## an extra B atom in amorphous W2N, in one cell, at the highest saddle of the easiest endless path, with nearby atoms W 1.99, W 2.09, W 2.16, W 2.21 Å away
DFT (r2SCAN) results
remark: a learned potential made the glass
net Bader charge of the boron atom: -0.79 e
approximate partial volume of B: 11.4 Å^3
Δr_max over all host atoms (found for W): 0.46 Å